Calculated properties

H-covered Si(100)-(2×1) at 1 ML (one H per dimer atom), reaction Si-H* + Fe(iPr-amd)2 → Si-Fe(iPr-amd)* + HiPr-amd (ligand exchange on a hydrogen-ended surface; iPr-amd = N,N'-diisopropylacetamidinato), 1.18 nm² simulation cell by RPBE//r²SCAN+rVV10 (remark: not checked against measurements) -> reactant adsorption energy (negative if bound) 1.09 eV, energy of the separated products relative to the separated reactants 0.94 eV, overall reaction energy at the best site found, separated reactants to separated products 0.47 eV, reaction energy from separated reactants to adsorbed products, before desorption 1.83 eV, energy of desorption of the gaseous product -0.89 eV